Q: What does G0W0 with the Bethe-Salpeter equation (from r2SCAN) give for orthorhombic ordered Rb₀.₆Li₀.₄I in Imm2, No. 44?
A: The calculated optical gap E_opt from G_0W_0 plus the Bethe-Salpeter equation is 5.51 eV, the lowest G₀W₀-BSE excitation energy at Q = 0 is 5.51 eV and the calculated exciton binding energy included in the optical gap is 0.42 eV.

Q: What does MS2 give for cubic PtBe₄Al in F4̄3m, No. 216?
A: The calculated electronic band gap is 0.00 eV.

Task: estimate the r²SCAN result for RbMg4Sn3 in P4/mmm.
Answer: mass per unit volume 3.92 g/cm^3, formation energy with respect to competing phases 23 meV per atom, cohesive energy (E_coh) 2.44 eV/atom and DOS at the Fermi level 0.28 per eV per atom

Q: What does r2SCAN+rVV10 give for SeO3 in Ama2?
A: The net magnetic moment μ is 0.00 Bohr magnetons per atom.

Task: estimate the GGA-PBEsol result for Mo₂GaC MAX phase in P6₃/mmc, No. 194.
Answer: compression modulus 208 GPa

Q: What does r²SCAN give for monoclinic RuAsTe in P2₁/c, No. 14?
A: The average volume per atom is 19.9 A^3/atom.

Q: What does r²SCAN give for Pr2Cu2Ag in Cmmm (remark: 4f moments left out)?
A: The net magnetic moment μ is 0.00 Bohr magnetons per atom.

Q: What does r²SCAN give for monoclinic Sr₂BeN₂ in C2/m, No. 12?
A: The compression modulus is 58 GPa.

Q: What does r²SCAN give for the (310) surface of bcc Fe in Im-3m?
A: The surface energy is 2.48 J m-2.
When Fe (δ, Im-3m) is measured, the mean surface energy is 1.91 J/m² (at melting point, in argon, zero creep).

Q: What does r²SCAN give for LaB4 in P4/mbm?
A: The compression modulus is 173 GPa.

Q: What does r²SCAN give for hexagonal TiPdGe in P6̄2m, No. 189?
A: The mass per unit volume is 8.08 g/cm^3, the formation energy with respect to competing phases is 30 meV per atom, the cohesive energy (E_coh) is 4.93 eV/atom and the DOS at the Fermi level is 0.36 per eV per atom.

Task: estimate the r²SCAN result for cubic ordered Hf₀.₇₅Zr₀.₂₅C in Pm3̄m, No. 221.
Answer: net magnetic moment μ 0.00 Bohr magnetons per atom

Task: estimate the r²SCAN result for the (010) surface of BiNb2O6F in Imma (remark: perhaps lowered by a distortion).
Answer: surface energy 0.56 J m-2

Q: What does HSE give for trigonal SrCa₂O₃ in P3̄m1, No. 164?
A: The calculated electronic band gap is 5.00 eV.

Q: What does r²SCAN give for cubic ordered VW₀.₅Mo₀.₅ in F4̄3m, No. 216?
A: The calculated electronic band gap is 0.00 eV.

Q: What does spin-polarised G₀W₀@HSE06 (with r2SCAN+U's spin-orbit coupling added) give for tetragonal PtVO₄ in I4₁md, No. 109?
A: The exchange splitting of the conduction band minimum from G0W0 on top of HSE06 including spin-orbit coupling is 0.00 eV, the Eg (HSE06+G0W0+SOC) is 1.86 eV and the HSE06+G0W0+SOC energy of the lowest empty d level relative to the conduction band minimum is 0.00 eV.